Calculated properties

With DFT (PBEsol), we obtain for a (111)-oriented In3Sn surface [Pm-3m] (5.4 Å thick film) a surface formation energy of 0.42 J/m².
With DFT (PBEsol), we obtain for a (11-20)-oriented AgGa2Pd2Sc surface [P-3m1] (8.8 Å thick film) a computed bandgap energy of 0.00 eV.